GaN, Be substituting for Ga, charge 0, spin 1/2, about C3v symmetry, nucleus: Ga with 4 N at 1.93 to 1.95 Å, 1.94 Å from the atom with the most spin, mean of 3 alike by r2SCAN on HSE06 geometries → C_Q(⁶⁹Ga) 13.3 MHz, integrated spin magnetization in the atom's Voronoi volume -0.006 electrons
a-Ru₄₈Ta₁₂N₄₀, formed by rapid cooling of the melt by r2SCAN on PBEsol geometries (remark: some light atoms bonded to each other; a learned potential made the glass) → approximate fraction of the projected DOS at the Fermi energy on Ru atoms 85 %, approximate fraction of the projected DOS at the Fermi energy on Ta atoms 8 %, approximate fraction of the projected DOS at the Fermi energy on N atoms 8 %
decomposition of adsorbed Ru(acac)3 to adsorbed Ru(acac)2 and adsorbed acetylacetonate on the ruthenium (101̄5) surface precovered with 5.9 oxygen atoms per square nanometer, 1.69 nm² cell, acac: acetylacetonate by harmonic transition-state theory on rev-vdW-DF2 (remark: this method missed its lab check on clean surfaces' barriers; the layer rearranges into a higher form than its reference, and a lower one may exist; the search may have missed a lower arrangement of the layer; may be too fast, as any rise to the separated fragments isn't counted) → log10(k_1/s⁻¹), forward step, T = 200 °C 6.3, log10(k_1/s⁻¹), forward step, T = 300 °C 7.5, log10(k_1/s⁻¹), forward step, T = 400 °C 8.4, log10 γ (reaction probability per gas-phase collision with the surface, no blocking by the layer, 300 °C) 0.0
MoP in P6̄m2, Fe hopping between interstitial positions by RPBE on r2SCAN geometries → magnetic moment of Fe at the transition state 1.00 μ_B
an O vacancy with 2 N in place of 2 O beside it near the interface of amorphous La2O3 on amorphous SiO2, 1.8 Å into the amorphous La2O3 from interface 1 by HSE06 (remark: one site in one model; the defect moves or rebonds away from this site) → integrated spin density in charge state 0 0.00 μ_B
3C-SiC in F4̄3m, complex formed by B substituting for Si and B substituting for C, 3C polytype, charge -1, C3v symmetry, local vibrational mode: the 2nd highest of 2, 2-fold degenerate, in a phonon gap by r2SCAN (remark: its lab check passed, but had no case like this) → Δω_harm (¹¹B → ¹⁰B, both defect B atoms) 5.3 cm⁻¹
amorphous oxide of Ga and Zn in the atomic ratio 1:5, Zn atom (bonded to 4 O; 3.00 Å from the defect) at an O vacancy with one H 2.1 Å away (charge -1; as H on metal; the missing O was bonded to 1 Ga and 2 Zn; the metals nearest to the vacant site are Ga at 1.4 Å, Zn at 1.7 Å, Zn at 1.7 Å, Zn at 2.9 Å and Ga at 3.2 Å) by r2SCAN (remark: not checked against measurements; a learned potential made the glass; metals trap two of the electrons, and in HSE06 such forms are almost never as stable as charge +1; without the cell's charged background, about 0.2 eV higher per unit of positive charge; with the core hole its sign may differ) → Zn 1s BE shift (initial state only) vs. mean Zn BE of the defect-free film -0.19 eV, change in the atom's initial-state Zn 1s binding energy on introducing the defect -0.22 eV
amorphous In-Zn oxide (In:Zn = 2:1), O atom (neighbours In at 2.08 Å (which has 6 O), In at 2.08 Å (6 O), In at 2.15 Å (6 O); 3.44 Å from the defect) at an O vacancy holding one H (charge +1; as H on metal; the missing O was bonded to 3 In; nearest metals In at 2.0 Å, In at 2.3 Å, In at 3.4 Å, In at 3.6 Å and In at 3.8 Å) by HSE06 on r2SCAN geometries (remark: such values missed their lab check; a learned potential made the glass) → ¹⁷O quadrupole coupling constant (C_Q) 4.68 MHz, electric-field-gradient (EFG) asymmetry η 0.67
NHNH(ads) → NHN(ads) + H(ads) on the Rh(100) surface by rev-vdW-DF2 (remark: not checked against measurements) → energy change of the surface reaction, each species adsorbed on its own 0.11 eV
a-Al₂O₃ surface, OH coverage 7.2 nm⁻², reaction O-H* + WF6 → O-WF5* + HF (first ligand exchange), lateral cell area of 1.11 nm² by r2SCAN+rVV10 (remark: one patch of a glass that a learned potential made; other bonds change too) → q_Bader of the reacting H atom at the TS 0.72 e, q_Bader of the reacting W atom at the TS 3.39 e, q_Bader of the reacting F atom at the TS -0.77 e
GaAs, Ru substituting for Ga by DD-RSH-CAM (remark: unreliable, as a larger cell changes the relaxation energy greatly) → lattice relaxation energy for electron capture by the +1 charge state 0.21 eV
Ir(111) slab with a p(2×2) array of O adatoms in threefold fcc positions (¼ monolayer), surface Ir atom (bonded to 9 Ir, and to S of the adsorbate; 1.0 Å below the adsorbate-free surface's top heavy atom) beside intact adsorbed SOCl2, adsorbed at an areal density of 0.98/nm² by RPBE ΔSCF on r2SCAN+rVV10 geometries (remark: at best metastable, as a reacted form is lower) → Ir 4f7/2 core-level binding energy (CLBE, Fermi-level reference, aligned to one measured peak) 60.61 eV, XPS chemical shift of Ir 4f7/2 from the substrate component -0.20 eV
one Ne atom on free-standing graphene with a four-atom hole (one C and its three neighbours), in the van der Waals well by rev-vdW-DF2 on r2SCAN+rVV10 geometries → total spin moment M_s 0.01 μ_B
SiCl₂* → SiCl* + Cl* on O-precovered, Si-terminated CoSi₂(111) (10.8 O/nm²), lateral cell area: 1.12 nm² by rev-vdW-DF2 (remark: this method missed its lab check on clean surfaces' barriers; the layer has a lower arrangement that the search missed; the surface itself rearranges; the layer rearranges into a lower form than its reference; may include a further rebuilding of the surface; only an estimate, as no saddle converged) → E_a,app (from the gas-phase reactant) -1.48 eV, ΔE_TS relative to the clean surface (gas-phase reference for both) 0.06 eV
amorphous InGaZnO4 with 6.9 OH per nm², band of the Al-O stretch of OH bonded to Al and In (mixed with the Al-O stretch of O bonded to Al and two Zn; one mode per cell) at the reacting site after the step O-H* + O-AlCl2* → (O)2AlCl* + HCl (earlier: AlCl3 monomer binds at O-H and loses Cl as HCl), 1.2 nm² cell by r2SCAN+rVV10 (remark: one small patch, and a learned potential made the glass; other bonds also changed, which the equation doesn't show; the product may have lower forms) → average bond length for the stretching mode 1.764 Å, Cartesian interatomic force constant along the bond 15.8 eV/Å², proportion of the band due to the named motion 67 %
near-interface V_Ga, fully strained (pseudomorphic) Al₀.₅Ga₀.₅N on GaN(0001), 1.6 Å into the Al0.5Ga0.5N from interface 1, the Ga face, (0001), of GaN against Al0.5Ga0.5N, at a site bonded to 4 N, Fermi level at the VBM of GaN, against α-Ga by r2SCAN (remark: one site in one model; a broken-symmetry spin state; not checked against measurements) → defect formation energy in charge state +1 7.40 eV
monolayer of MoS2, then modified (added O: 8.6 per nm²), recoil ejection of SO from the surface, kick along the outward normal to the group SO as a whole, which has 2 S-O bonds to the surface and whose S lies 3.25 Å below the highest atom, 1.40 nm² cell at 0 K, one trajectory after a recoil of 3.075 eV, the departing fragment being the kicked atoms with any ligands that hung on them, less any that have broken away by r2SCAN molecular dynamics (remark: may be off, as the trajectory didn't conserve energy well) → restoring force acting on the outgoing fragment, t = 15.52 fs 1.60 eV/Å, restoring force acting on the outgoing fragment, t = 33.97 fs 0.75 eV/Å, restoring force acting on the outgoing fragment, t = 53.7 fs 0.39 eV/Å, restoring force acting on the outgoing fragment, t = 74.37 fs -0.01 eV/Å, restoring force acting on the outgoing fragment, t = 95.37 fs 1.35 eV/Å, restoring force acting on the outgoing fragment, t = 119.37 fs -0.55 eV/Å
Cu in fcc Al (at the Σ5 (001) twist GB), Al-site substitution, solute areal density 2.51 nm⁻² by PBEsol + Landauer transport (remark: the same calculation in r2SCAN missed its lab check on pure metals' clean boundaries; the solute changed the boundary's structure; may not be converged) → added area-specific resistance vs. the undoped boundary 0.009 fΩ m², resistance-area product 0.232 fΩ m², 1 − T̄ (T̄ = mean electron transmission probability) 26.3 %, Landauer conductance per unit cross-sectional area 1.136 ×10¹⁵ S/m²
tetragonal GeO₂, interstitial K, under the most favourable growth conditions for the dopant, Δμ_K = -2.24 eV relative to the elemental phase by r2SCAN with HSE06 band edges + a hydrogenic model with r2SCAN's band mass (remark: a lower state may be missing; not checked against measurements) → formation energy at the VBM for charge state 0 10.48 eV
N vacancy plus F close to the interface between Si₃N₄ and a polar face of GaN, 1.4 Å deep in GaN, interface 1, Ga-face (0001) GaN/Si₃N₄ by HISS (remark: one site in one model; not checked against measurements) → energy gain on capture of a free F atom (positive if bound) without change of the charge state +2 6.48 eV, energy gain on capture of a free F atom (positive if bound) without change of the charge state +1 3.83 eV, energy gain on capture of a free F atom (positive if bound) without change of the charge state 0 4.61 eV, binding energy (BE) relative to gas-phase atomic F (E_F − E_VBM = 0 in GaN, positive means bound) 5.53 eV, BE w.r.t. free F atom (positive = bound, midgap E_F in GaN) 5.23 eV
amorphous multicomponent oxide with In, Ga and Zn cations in a mole ratio of 3:1:1, O atom (bonded to 2 In and 2 Zn; 3.60 Å from the defect) at interstitial H (charge -1; as a hydroxyl; nearest metals Zn at 2.4 Å, In at 2.6 Å, Ga at 2.6 Å, In at 2.7 Å and In at 2.9 Å) by LAK on r2SCAN geometries (remark: such values missed their lab check; a learned potential made the glass; metals trap two of the electrons, and in HSE06 such forms are almost never as stable as charge +1; includes a lasting rearrangement of the glass) → ¹⁷O quadrupole coupling constant (C_Q) 2.23 MHz
amorphous oxide of In and Zn in the atomic ratio 1:2, O atom (bonded to 2 In and 2 Zn at 1.97 to 2.25 Å) (the lower in coupling of 2 such), melt-quench model no. 4, without defects by LAK on r2SCAN geometries (remark: such values missed their lab check; a learned potential made the glass) → ¹⁷O quadrupole coupling constant (C_Q) -3.07 MHz
gas-phase dissociative electron attachment e⁻ + TiCl3(OEt) → TiCl2(OEt)⁻ + Cl by CCSD(T)//ωB97X-D3(BJ) (remark: not checked against measurements; some of this molecule's thresholds have a large triples correction) → thermochemical onset at 0 K 2.93 eV
luzonite-type Ga₀.₇₅Al₀.₂₅As, Ta substituting for Ga, ordered alloy, chemical potentials referenced to the elemental phases by HSE06 (remark: a hybrid suits this metal reservoir poorly; not checked against measurements) → formation energy for E_F in the middle of the band gap 2.40 eV, stable charge state q at midgap E_F 0.00 e, formation energy at the VBM for charge state +2 1.48 eV, formation energy at the VBM for charge state +1 1.67 eV, formation energy at the VBM for charge state 0 2.40 eV
adsorbed SiH₃ on dmap-precovered (1.9 nm⁻²) Ni/Si-terminated NiSi(111), 1.54 nm² cell, dmap: 1-dimethylamino-2-propoxide by rev-vdW-DF2 (remark: the layer has a lower arrangement that the search missed) → Bader charge on the adsorbate (net) -0.13 e, change in work function due to adsorption 0.11 eV, wavenumber of the stiffest harmonic adsorbate mode 2107 cm⁻¹
fluorinated ZnO(101̄0) (wurtzite) with F at 11.9 per nm², surface O atom (bonded to 3 Zn; 2.7 Å below the adsorbate-free surface's top heavy atom) beside intact adsorbed hexafluoroacetylacetone (enol), adsorbed at an areal density of 0.75/nm² by r2SCAN on r2SCAN+rVV10 geometries (remark: the surface is metastable, as it has a lower form; at best metastable, as a reacted form is lower; a bond of the surface opens) → O Bader charge (ground state) -1.25 e, QTAIM charge of O in the presence of the core hole, including the hole's charge -0.77 e
alpha-quartz SiO₂, complex formed by a native O interstitial and S substituting for O, charge +1, spin 1/2, about C1 symmetry, nucleus: S with 1 O at 1.57 Å and 1 Si at 2.17 Å, part of the defect and with the most spin by PBEsol on HSE06 geometries (remark: the sign means little, as η is near 1) → quadrupole coupling constant (QCC) eQV_zz/h for sulfur-33 35.3 MHz
P on Si's site with added H near the interface of Si4O5N2 on Si(001), 1.0 Å into the Si from interface 1 by r2SCAN (remark: one site in one model; not checked against measurements) → binding energy (positive = bound) relative to interstitial H located 5.5 Å into the Si, with the Fermi level at the Si valence band maximum 0.74 eV, BE vs. interstitial H at depth 5.5 Å in Si (E_F at Si midgap, positive = bound) 1.50 eV, H binding energy referenced to an interstitial site 5.5 Å inside the Si (Fermi energy at the CBM of Si, positive if favorable) 1.95 eV
hydroxylated m-ZrO₂(1̄11) surface at a bridging OH coverage of 4.5 nm⁻², band of the O-H stretch of OH bonded to Hf and two Zr (one mode per cell) at the reacting site after the step O-H* + O-HfCl3* → (O)2HfCl2* + HCl (earlier: HfCl4 binds at O-H and loses Cl as HCl), A_cell = 1.3 nm² by r2SCAN+rVV10 (remark: the product may have lower forms) → average bond length for the stretching mode 0.967 Å, Cartesian interatomic force constant along the bond 47.2 eV/Å²
Al(C₂H₅)₂F on the Al/Ru-terminated (110) surface of RuAl by r2SCAN+rVV10//rev-vdW-DF2 (remark: the same calculation in rev-vdW-DF2 missed its lab check on binding energies; the slab's lower magnetic state isn't used) → free energy of adsorption with harmonic vibrational contributions at 200 °C and 10 Pa -0.90 eV, free energy of adsorption with harmonic vibrational contributions at 300 °C and 10 Pa -0.60 eV, free energy of adsorption with harmonic vibrational contributions at 400 °C and 10 Pa -0.30 eV
Ia-3 In₂O₃ containing 1.9×10²¹ Br atoms/cm³ in place of 4.17% of the O atoms, periodic neutral impurities, r2SCAN lattice of the undoped host, spin-orbit coupling neglected by TASK on r2SCAN geometries (remark: not checked against measurements) → ε_F − ε_c for the undoped host with a jellium background at matched electron concentration 1.611 eV
zircon-type HfSiO₄, complex formed by P substituting for Si and N substituting for O, charge 0, atom: Hf with 1 N at 2.11 Å and 7 O at 2.12 to 2.30 Å, 2.1 Å from the defect by r2SCAN ΔSCF (remark: such values missed their lab check, which had only other elements; the frozen core may make Hf's shifts 10 to 20% too large) → Hf 4f core-level shift relative to the perfect crystal -0.42 eV, Hf 4f BE shift due to initial-state effects, relative to the perfect lattice -0.34 eV, core-hole screening component of the hafnium 4f XPS chemical shift vs. the defect-free crystal -0.08 eV